First-principles data

According to r2SCAN+rVV10, the etch step (*O)2SiF2 + CF3(g) → (*O)SiF2(CF3) + *O• (CF3• breaking the Si-O back bond, from the Si side; once the site has reacted with 1 HF) on (101) surface of α-cristobalite SiO2 with 4.9 fluorine atoms per square nanometer (1.63 nm² supercell) has a calculated gap of the thin slab with its surface states (before the step) of 6.99 eV, a calculated gap of the thin slab with its surface states (at the transition state) of 0.28 eV and a calculated gap of the thin slab with its surface states (with the products adsorbed) of 1.97 eV.